[transition-state theory on rev-vdW-DF2//r2SCAN+rVV10] chlorinated monoclinic HfO2(-111) surface with 2.3 terminal and 6.9 bridging Cl atoms per nm², reaction Ru(dmbd)(CO)3 → Ru(dmbd)(CO)2* + CO (Ru(dmbd)(CO)3 = tricarbonyl(2,3-dimethylbutadiene)ruthenium), supercell area 1.31 nm², p_gas = 10 Pa (remark: this method missed its lab check on sticking probabilities; includes the strain of a crowded layer): log10 of the site-normalized net reaction rate in s⁻¹ at 150 °C, with competing channels neglected = -14.9, log10 of the site-normalized net reaction rate in s⁻¹ at 250 °C, with competing channels neglected = -12.1, log10 of the site-normalized net reaction rate in s⁻¹ at 350 °C, with competing channels neglected = -10.2, log10 of the site-normalized net reaction rate in s⁻¹ at 450 °C, with competing channels neglected = -8.7